silver at the coincidence-lattice interface of iridium (111) with the (0001) face of β-phase Si3N4 (lowest-energy site, one solute atom per 1.60 nm², 25:3 surface unit cell match, twist angle 30°, Si3N4 strain 3.2% and 3.2%) was studied in r²SCAN (remark: an idealized interface, with no sites tried inside the Si3N4), where its shortest Ag–Ir interatomic distance involving the solute equals 2.66 Å, its shortest Ag–N interatomic distance involving the solute equals 2.86 Å, its shortest Ag–Si interatomic distance involving the solute equals 3.24 Å, its net Bader charge of the Ag solute equals 0.27 e and its Ag solute Voronoi volume equals 16.9 Å3.